formula, space group, functional, result
orthorhombic GeHfSe3, "Pnma, #62", "the study of doping limits (r2SCAN+rVV10, against HSE06's band edges)", "E_CBM − E_pin for n-type doping 0.12 eV; lowest Fermi level attainable by p-type doping, referenced to the VBM -0.09 eV; lower of the n-type and p-type doping limits -0.09 eV"
tetragonal ordered Mg0.5Cd0.5SnP2, "I-4, #82", "the study of doping limits (r2SCAN+rVV10, against HSE06's band edges)", "E_CBM − E_pin for n-type doping 0.03 eV; lowest Fermi level attainable by p-type doping, referenced to the VBM 0.51 eV; lower of the n-type and p-type doping limits 0.03 eV"
tetragonal CuInSe4Zn2, "I-42m, #121", "the study of doping limits (r2SCAN, against HSE06's band edges)", "E_CBM − E_pin for n-type doping 0.17 eV; lowest Fermi level attainable by p-type doping, referenced to the VBM 0.30 eV; lower of the n-type and p-type doping limits 0.17 eV"
rhombohedral Cd2HgO3, "R-3m, #166", "the study of doping limits (r2SCAN, against HSE06's band edges)", "E_CBM − E_pin for n-type doping -1.44 eV; lowest Fermi level attainable by p-type doping, referenced to the VBM 0.53 eV"
Ga3SiCN3, Pm, "the study of doping limits (r2SCAN, against HSE06's band edges)", "E_CBM − E_pin for n-type doping 0.93 eV; lowest Fermi level attainable by p-type doping, referenced to the VBM 2.14 eV"
trigonal CaP2Zn2, "P-3m1, #164", "the study of doping limits (r2SCAN+rVV10, against HSE06's band edges)", "E_CBM − E_pin for n-type doping 0.10 eV; lowest Fermi level attainable by p-type doping, referenced to the VBM -0.84 eV"
6H-SiC, P63mc, "the study of doping limits (r2SCAN, against HSE06's band edges)", "E_CBM − E_pin for n-type doping -1.55 eV; lowest Fermi level attainable by p-type doping, referenced to the VBM -0.63 eV"
In2GeTe, I-42d, "the study of doping limits (r2SCAN+rVV10, against HSE06's band edges)", "E_CBM − E_pin for n-type doping -0.41 eV; lowest Fermi level attainable by p-type doping, referenced to the VBM 0.15 eV; lower of the n-type and p-type doping limits -0.41 eV"
chalcopyrite MgSb2Si, -, "the study of doping limits (r2SCAN+rVV10, against HSE06's band edges)", "E_CBM − E_pin for n-type doping 0.46 eV; lowest Fermi level attainable by p-type doping, referenced to the VBM 0.08 eV"
Al2SnSe, I-42d, "the study of doping limits (r2SCAN, against HSE06's band edges)", "E_CBM − E_pin for n-type doping 0.11 eV; lowest Fermi level attainable by p-type doping, referenced to the VBM 0.25 eV; larger of the n-type and p-type doping limits 0.25 eV"
monoclinic Au2HgSSe3Sn, "Cm, #8", "the study of doping limits (r2SCAN+rVV10, against HSE06's band edges)", E_CBM − E_pin for n-type doping 0.71 eV
tetragonal Cu2MgSnTe4, "I-42m, #121", "the study of doping limits (r2SCAN, against HSE06's band edges)", "E_CBM − E_pin for n-type doping 0.38 eV; lowest Fermi level attainable by p-type doping, referenced to the VBM 0.06 eV"
Cu2BeSnS4, I-42m, "the study of doping limits (r2SCAN+rVV10, against HSE06's band edges)", "E_CBM − E_pin for n-type doping 0.425 eV; lowest Fermi level attainable by p-type doping, referenced to the VBM -0.03 eV"
post-perovskite CaO3Pt, -, "the study of doping limits (r2SCAN, against HSE06's band edges)", "E_CBM − E_pin for n-type doping 0.514 eV; lowest Fermi level attainable by p-type doping, referenced to the VBM -0.78 eV"
orthorhombic Bi2GeO5, "Cmc2_1, #36", "the study of doping limits (r2SCAN, against HSE06's band edges)", E_CBM − E_pin for n-type doping 0.67 eV
monoclinic Cu2GeO3, "Cc, #9", "the study of doping limits (r2SCAN, against HSE06's band edges)", "E_CBM − E_pin for n-type doping 0.69 eV; lowest Fermi level attainable by p-type doping, referenced to the VBM -0.31 eV; lower of the n-type and p-type doping limits -0.31 eV"
Sc3IrO6, R-3, "the study of doping limits (r2SCAN, against HSE06's band edges)", "E_CBM − E_pin for n-type doping 2.33 eV; lowest Fermi level attainable by p-type doping, referenced to the VBM -1.21 eV"
triclinic Ag2HgSe3SnTe, "P1, #1", "the study of doping limits (r2SCAN+rVV10, against HSE06's band edges)", E_CBM − E_pin for n-type doping 0.06 eV
monoclinic AsNaO5Sn, "C2/c, #15", "the study of doping limits (r2SCAN, against HSE06's band edges)", "E_CBM − E_pin for n-type doping -0.13 eV; lowest Fermi level attainable by p-type doping, referenced to the VBM 1.34 eV"
tetragonal AgK3Se8Sn3, "P4/nbm, #125", "the study of doping limits (r2SCAN+rVV10, against HSE06's band edges)", "E_CBM − E_pin for n-type doping 0.455 eV; lowest Fermi level attainable by p-type doping, referenced to the VBM 0.33 eV"
orthorhombic LaNO2Ti, "I2_12_12_1, #24", "the study of doping limits (r2SCAN, against HSE06's band edges)", "E_CBM − E_pin for n-type doping 0.68 eV; lowest Fermi level attainable by p-type doping, referenced to the VBM 1.57 eV; lower of the n-type and p-type doping limits 0.68 eV"
orthorhombic Cu2GeS2Te, "Imm2, #44", "the study of doping limits (r2SCAN+rVV10, against HSE06's band edges)", "E_CBM − E_pin for n-type doping 0.22 eV; lowest Fermi level attainable by p-type doping, referenced to the VBM -0.54 eV; larger of the n-type and p-type doping limits 0.22 eV"
orthorhombic Cu2KSe4V, "Ama2, #40", "the study of doping limits (r2SCAN, against HSE06's band edges)", E_CBM − E_pin for n-type doping 0.06 eV
monoclinic OSe2Sm2, "P2_1/c, #14", "the study of doping limits (r2SCAN+rVV10, against HSE06's band edges)", "E_CBM − E_pin for n-type doping -0.19 eV; lowest Fermi level attainable by p-type doping, referenced to the VBM 0.03 eV"